Rb2N2F in C2/m by r²SCAN → formation energy from the elements -1.3 eV/atom
Fe4 Ga1 In3 Ni8 in Pm$\bar{3}$m by r²SCAN → formation energy from the elements -0.1 eV/atom
N2 Ti1 Zr1 in C2 by LDA (remark: doubtful: it includes the strain energy of another functional's geometry) → formation energy from the elements -2.3 eV/atom
Cd2 N4 Nb1 W1 in P$\bar{6}$m2, at p = 10 GPa by TPSS → reflectivity at 589 nm 33.49 %, optical constant n at 589 nm 3.363, imaginary part of the refractive index at 589 nm 1.090, optical constant n at 193 nm 2.358, imaginary part of the refractive index at 193 nm 2.523